Calculated properties

With SevenNet-l3i5 (machine-learned potential), we obtain for FeRu2Co3Ga6 (space group C2/m) an E_form of -0.27 eV per atom.

Calculations on As3 Hf1 Y2 (space group P3̄m1, #164) with HSE yield an E_form of -1.59 eV per atom.

With r²SCAN, we obtain for tricalcium tungstate (space group C2/m, #12) an E_form of -3.02 eV per atom. When Ca3WO6 (P21/c) is measured, the formation enthalpy is -2933 kJ/mol (298 K).

Calculations on ordered Cd₀.₂₅Zn₀.₇₅Te (space group Amm2, #38) with PET-MAD-S 1.6 (machine-learned potential) yield an E_form of -0.58 eV per atom.

Calculations on Ga1 La1 Si2 (space group P3̄m1, #164) with optPBE-vdW yield an E_form of -0.44 eV per atom.

Calculations on Br2 Cd1 Cl2 Cs2 (space group I4/mmm, #139) with HSE yield an E_form of -1.70 eV per atom.

With DFT-LDA, we obtain for Hg3 Se1 Te3 Zn1 (space group Pmm2, #25) (remark: doubtful: it includes the strain energy of another functional's geometry) an E_form of -0.21 eV per atom.

Calculations on YCuGa5 (space group P4/mmm) with r²SCAN yield an E_form of -0.34 eV per atom.

With r²SCAN, we obtain for Au1 Pt1 Sr2 (space group P4/mmm, #123) an E_form of -0.81 eV per atom.

Calculations on Br2 Cl1 Sc1 (space group C2/m, #12) with PET-MAD-S 1.6+D3(BJ) (machine-learned potential) yield an E_form of -2.29 eV per atom.

Calculations on Sc2RuPd (space group Fm-3m) with HSE (remark: doubtful: it includes the strain energy of another functional's geometry) yield an E_form of -0.95 eV per atom.

With GGA-PBEsol, we obtain for Ba1 Ca3 Te5 Zn1 (space group Cm, #8) an E_form of -1.31 eV per atom.

Calculations on Cd1 Cu2 S2 Se2 Sn1 (space group Fmm2, #42) with SevenNet-0 (machine-learned potential) yield an E_form of -0.40 eV per atom.

Calculations on Ba1 O9 Si4 (space group C2, #5) with r²SCAN yield an E_form of -3.05 eV per atom.

Calculations on Sn2CuIn (space group P4/mmm) with r²SCAN yield an E_form of 0.31 eV per atom.

Calculations on Ba4Zn2As3P (space group Cm) with r²SCAN yield an E_form of -1.15 eV per atom.